We ran r²SCAN on MgAl$_2$O$_4$ in P3m1, no. 156 (remark: signs depend on the cell's orientation) and found that its piezoelectric stress coefficient (e15) is -0.06 C/m², its piezoelectric stress coefficient (e22) is -0.11 C/m², its piezoelectric stress coefficient (e31) is -0.03 C/m² and its piezoelectric stress coefficient (e33) is 0.11 C/m².

We ran HSE06+SOC on holes in CdC$_5$ONH$_5$Cl$_2$ in C2/c, no. 15 and found that its Seebeck coefficient at 300 K (doping 1e+18 per cm³) is 693 μV/K, its Seebeck coefficient at 300 K (doping 1e+19 per cm³) is 495 μV/K, its Seebeck coefficient at 300 K (doping 1e+20 per cm³) is 299 μV/K and its Seebeck coefficient at 300 K (doping 1e+21 per cm³) is 113 μV/K.

We ran r²SCAN+rVV10 on MnPSe3 in R-3 (at 300 K) and found that its median speed (heat carriers along the best direction) is 1.9 km/s and its median lifetime (heat carriers along the best direction) is 12 ps.

When HoHO in F$\bar{4}$3m, no. 216 is calculated with r²SCAN, the strongest infrared line is 336 cm-1, the strongest infrared line's intensity is 2280 km/mol, the total infrared intensity is 4316 km/mol and the highest polar longitudinal frequency is 1231 cm-1.